Simulation summary

Gd4GaSbS9 in Aea2 | r2SCAN | Gd 5d orbital occupancy per atom: 1.8 | Gd 4f orbital occupancy per atom: 7.1 | gadolinium 4f band centre (filled states only, valence band top at zero): -4.21 eV | Ga 4s orbital occupancy per atom: 0.9 | gallium 4s band centre (filled states only, valence band top at zero): -7.41 eV | Ga 4p orbital occupancy per atom: 1.7
AgAuPdY in F-43m | r2SCAN | Y 4d orbital occupancy per atom: 2.1 | EF-referenced center of mass of the occupied Y 4d partial DOS: -2.95 eV | Pd 4d orbital occupancy per atom: 9.4 | EF-referenced center of mass of the occupied Pd 4d partial DOS: -2.69 eV | Ag 4d orbital occupancy per atom: 9.8 | EF-referenced center of mass of the occupied Ag 4d partial DOS: -4.69 eV
Fe13La6Sn in I4/mcm | r2SCAN | La 5d orbital occupancy per atom: 2.4 | EF-referenced center of mass of the occupied La 5d partial DOS: -1.53 eV | La 4f orbital occupancy per atom: 0.1 | EF-referenced center of mass of the occupied La 4f partial DOS: -1.15 eV | Fe 3d orbital occupancy per atom: 6.7 | EF-referenced center of mass of the occupied Fe 3d partial DOS: -2.56 eV
CaGaPdZn in R3m | r2SCAN | Ga 4p orbital occupancy per atom: 3.0 | EF-referenced center of mass of the occupied Ga 4p partial DOS: -2.52 eV
LaO8Rh4 in R-3m | r2SCAN | O 2p orbital occupancy per atom: 4.8 | EF-referenced center of mass of the occupied O 2p partial DOS: -4.52 eV
BiLaOSe2 in P4/nmm | r2SCAN+rVV10 | La 5d orbital occupancy per atom: 1.3 | lanthanum 5d band centre (filled states only, valence band top at zero): -2.64 eV | La 4f orbital occupancy per atom: 0.2 | lanthanum 4f band centre (filled states only, valence band top at zero): -1.81 eV | Bi 6s orbital occupancy per atom: 1.9 | bismuth 6s band centre (filled states only, valence band top at zero): -10.37 eV
Pa2N3F in C2/m | r2SCAN | Pa 6d orbital occupancy per atom: 1.8 | protactinium 6d band centre (filled states only, valence band top at zero): -3.46 eV | Pa 5f orbital occupancy per atom: 1.5 | protactinium 5f band centre (filled states only, valence band top at zero): -1.58 eV | N 2p orbital occupancy per atom: 3.7 | nitrogen 2p band centre (filled states only, valence band top at zero): -1.96 eV
Ca2NiPt3Al4 in P-4m2 | r2SCAN | Ni 3d orbital occupancy per atom: 9.0 | EF-referenced center of mass of the occupied Ni 3d partial DOS: -1.89 eV | Pt 5d orbital occupancy per atom: 9.2 | EF-referenced center of mass of the occupied Pt 5d partial DOS: -4.05 eV | Al 3p orbital occupancy per atom: 2.3 | EF-referenced center of mass of the occupied Al 3p partial DOS: -3.44 eV
Ac2NiO4 in I4/mmm | r2SCAN+U | Ni 3d orbital occupancy per atom: 8.2 | nickel 3d band centre (filled states only, valence band top at zero): -2.81 eV | Ac 6d orbital occupancy per atom: 1.1 | actinium 6d band centre (filled states only, valence band top at zero): -3.07 eV | Ac 5f orbital occupancy per atom: 0.4 | actinium 5f band centre (filled states only, valence band top at zero): -2.62 eV
AuLa2Se in Cmcm | r2SCAN+rVV10 | La 5d orbital occupancy per atom: 2.2 | EF-referenced center of mass of the occupied La 5d partial DOS: -2.60 eV | La 4f orbital occupancy per atom: 0.2 | EF-referenced center of mass of the occupied La 4f partial DOS: -2.42 eV | Au 5d orbital occupancy per atom: 9.5 | EF-referenced center of mass of the occupied Au 5d partial DOS: -5.03 eV
C6H5N5 in P-1 | r2SCAN+rVV10 | C 2p orbital occupancy per atom: 2.6 | carbon 2p band centre (filled states only, valence band top at zero): -4.93 eV | H 1s orbital occupancy per atom: 0.7 | hydrogen 1s band centre (filled states only, valence band top at zero): -5.87 eV | N 2p orbital occupancy per atom: 3.5 | nitrogen 2p band centre (filled states only, valence band top at zero): -3.66 eV
Cs2BaPu2O7 in I4/mmm | r2SCAN+U | Cs 5p orbital occupancy per atom: 5.9 | cesium 5p band centre (filled states only, valence band top at zero): -7.55 eV | Ba 5p orbital occupancy per atom: 5.9 | barium 5p band centre (filled states only, valence band top at zero): -11.33 eV | Pu 6d orbital occupancy per atom: 1.6 | plutonium 6d band centre (filled states only, valence band top at zero): -3.22 eV
Cu3HfZn in P21/m | r2SCAN | Hf 5d orbital occupancy per atom: 3.4 | EF-referenced center of mass of the occupied Hf 5d partial DOS: -2.54 eV | Cu 3d orbital occupancy per atom: 9.7 | EF-referenced center of mass of the occupied Cu 3d partial DOS: -3.50 eV | Zn 3d orbital occupancy per atom: 10 | EF-referenced center of mass of the occupied Zn 3d partial DOS: -7.56 eV
CsF6HPt in C2 | r2SCAN | F 2p orbital occupancy per atom: 5.6 | fluorine 2p band centre (filled states only, valence band top at zero): -3.61 eV
Co2Ga5Y4 in P2/m | r2SCAN | Ga 4p orbital occupancy per atom: 2.2 | EF-referenced center of mass of the occupied Ga 4p partial DOS: -2.39 eV
Ti2O3 in Cm | r2SCAN+U | Ti 3d orbital occupancy per atom: 2.1 | titanium 3d band centre (filled states only, valence band top at zero): -3.50 eV | O 2p orbital occupancy per atom: 5.0 | oxygen 2p band centre (filled states only, valence band top at zero): -5.17 eV
CoIr12Mn3 in P4/mmm | r2SCAN | Mn 3d orbital occupancy per atom: 5.6 | EF-referenced center of mass of the occupied Mn 3d partial DOS: -2.90 eV | Co 3d orbital occupancy per atom: 7.6 | EF-referenced center of mass of the occupied Co 3d partial DOS: -2.68 eV | Ir 5d orbital occupancy per atom: 7.9 | EF-referenced center of mass of the occupied Ir 5d partial DOS: -3.56 eV
AgIn3Sn in Fmmm | r2SCAN | Sn 5s orbital occupancy per atom: 1.6 | EF-referenced center of mass of the occupied Sn 5s partial DOS: -6.52 eV | Sn 5p orbital occupancy per atom: 2.3 | EF-referenced center of mass of the occupied Sn 5p partial DOS: -3.22 eV
Bi3CoO6 in Cmc21 | r2SCAN+U | O 2p orbital occupancy per atom: 5.0 | oxygen 2p band centre (filled states only, valence band top at zero): -2.73 eV
As4LaPd6 in P-6m2 | r2SCAN | As 4s orbital occupancy per atom: 1.6 | EF-referenced center of mass of the occupied As 4s partial DOS: -11.71 eV | As 4p orbital occupancy per atom: 3.5 | EF-referenced center of mass of the occupied As 4p partial DOS: -4.29 eV
CmSb3S6 in P21/m | r2SCAN+rVV10 | number of electrons in occupied 6d states per curium atom: 1.9 | number of electrons in occupied 5f states per curium atom: 7.1 | centre of the filled Cm 5f band with respect to the valence band maximum: -2.68 eV | Sb 5s orbital occupancy per atom: 1.9 | antimony 5s band centre (filled states only, valence band top at zero): -8.36 eV | Sb 5p orbital occupancy per atom: 2.4
Ti7Zn in I4/mmm | r2SCAN | Ti 3d orbital occupancy per atom: 3.0 | EF-referenced center of mass of the occupied Ti 3d partial DOS: -1.17 eV | Zn 3d orbital occupancy per atom: 9.9 | EF-referenced center of mass of the occupied Zn 3d partial DOS: -6.96 eV
CdCl9Cs3Mg2 in P-3m1 | r2SCAN+rVV10 | Cs 5p orbital occupancy per atom: 6.0 | cesium 5p band centre (filled states only, valence band top at zero): -5.64 eV | Cd 4d orbital occupancy per atom: 10 | cadmium 4d band centre (filled states only, valence band top at zero): -6.65 eV | Cl 3p orbital occupancy per atom: 5.8 | chlorine 3p band centre (filled states only, valence band top at zero): -1.20 eV
C18H3BF12 in Aea2 | r2SCAN+rVV10 | F 2p orbital occupancy per atom: 5.3 | fluorine 2p band centre (filled states only, valence band top at zero): -6.01 eV
Mg3Ga6Al in Immm | r2SCAN | Ga 4s orbital occupancy per atom: 1.2 | EF-referenced center of mass of the occupied Ga 4s partial DOS: -6.03 eV | Ga 4p orbital occupancy per atom: 2.4 | EF-referenced center of mass of the occupied Ga 4p partial DOS: -3.76 eV | Al 3p orbital occupancy per atom: 2.2 | EF-referenced center of mass of the occupied Al 3p partial DOS: -3.77 eV
Cu2SmSn2 in P4/nmm | r2SCAN | Sm 5d orbital occupancy per atom: 2.3 | EF-referenced center of mass of the occupied Sm 5d partial DOS: -2.27 eV | Cu 3d orbital occupancy per atom: 9.7 | EF-referenced center of mass of the occupied Cu 3d partial DOS: -3.47 eV | Sn 5s orbital occupancy per atom: 1.4 | EF-referenced center of mass of the occupied Sn 5s partial DOS: -7.84 eV
F3ORbV in Pbam | r2SCAN+U | F 2p orbital occupancy per atom: 5.7 | fluorine 2p band centre (filled states only, valence band top at zero): -4.47 eV
La2Rh4Sb3Zr in P-4m2 | r2SCAN | La 5d orbital occupancy per atom: 2.1 | EF-referenced center of mass of the occupied La 5d partial DOS: -2.35 eV | La 4f orbital occupancy per atom: 0.2 | EF-referenced center of mass of the occupied La 4f partial DOS: -1.80 eV | Zr 4d orbital occupancy per atom: 3.0 | EF-referenced center of mass of the occupied Zr 4d partial DOS: -2.43 eV
K3O6TlY2 in C2/m | r2SCAN | K 3p orbital occupancy per atom: 6.0 | potassium 3p band centre (filled states only, valence band top at zero): -12.10 eV | Tl 6s orbital occupancy per atom: 0.9 | thallium 6s band centre (filled states only, valence band top at zero): -4.81 eV | Tl 6p orbital occupancy per atom: 0.7 | thallium 6p band centre (filled states only, valence band top at zero): -2.11 eV
Cd2SnTh in P4/mmm | r2SCAN | Th 6d orbital occupancy per atom: 3.6 | EF-referenced center of mass of the occupied Th 6d partial DOS: -2.13 eV | Th 5f orbital occupancy per atom: 0.4 | EF-referenced center of mass of the occupied Th 5f partial DOS: -1.10 eV | Cd 4d orbital occupancy per atom: 9.9 | EF-referenced center of mass of the occupied Cd 4d partial DOS: -9.03 eV
Au5Pd6Sn in Immm | r2SCAN | Pd 4d orbital occupancy per atom: 9.4 | EF-referenced center of mass of the occupied Pd 4d partial DOS: -2.45 eV | Au 5d orbital occupancy per atom: 9.7 | EF-referenced center of mass of the occupied Au 5d partial DOS: -3.98 eV | Sn 5s orbital occupancy per atom: 1.4 | EF-referenced center of mass of the occupied Sn 5s partial DOS: -8.18 eV
AlCuRhZr in F-43m | r2SCAN | Al 3p orbital occupancy per atom: 2.5 | EF-referenced center of mass of the occupied Al 3p partial DOS: -3.13 eV